Calculated properties

CdI2-type PdTe2, (10-10) slab, film 7.0 angstroms in thickness
functional: r²SCAN+rVV10
remark: doubtful: it includes the strain energy of another functional's geometry
surface energy γ: 0.48 J m⁻²

AlB2 (P6/mmm), (11-20) surface, 9.0 Å film
functional: PBE
surface energy γ: 2.11 J m⁻²

β-Pt2Si, (10-10) slab, film 16.9 angstroms in thickness
functional: PBEsol
surface energy γ: 1.77 J m⁻²

wurtzite CdS, (11-20) slab, film 8.3 angstroms in thickness
functional: r2SCAN
surface energy γ: 0.42 J m⁻²

InAlSb2 (P3m1, No. 156), (11-20) slab, film 8.9 angstroms in thickness
functional: WC
remark: doubtful: it includes the strain energy of another functional's geometry
surface energy γ: 0.44 J m⁻²

S phase (MgCuAl2), (001) slab, film 14.1 angstroms in thickness
functional: r2SCAN
remark: doubtful: it includes the strain energy of another functional's geometry
surface energy γ: 1.54 J m⁻²

AuAg (R-3m, No. 166), (10-10) slab, film 6.8 angstroms in thickness
functional: PBE
surface energy γ: 0.82 J m⁻²

rocksalt RbBr (Fm-3m, No. 225), (110) slab, film 7.4 angstroms in thickness
functional: r²SCAN+D4
remark: doubtful: it includes the strain energy of another functional's geometry
surface energy γ: 0.26 J m⁻²

MgCd2Te3 (Imm2, No. 44), (010) slab, film 6.9 angstroms in thickness
functional: PBE+D3
remark: doubtful: it includes the strain energy of another functional's geometry
surface energy γ: 0.38 J m⁻²

MnFe5 (P2/m), (100) surface, 9.6 Å film
functional: r2SCAN
remark: doubtful: it includes the strain energy of another functional's geometry
surface energy γ: 3.03 J m⁻²

SrAu2 (P6/mmm, No. 191), (11-20) slab, film 12.0 angstroms in thickness
functional: r²SCAN+rVV10
remark: doubtful: it includes the strain energy of another functional's geometry
surface energy γ: 0.97 J m⁻²

CrSn2 (P6222, No. 180), (0001) slab, film 9.9 angstroms in thickness
functional: PET-OMat-S (machine-learned potential)
surface energy γ: 0.35 J m⁻²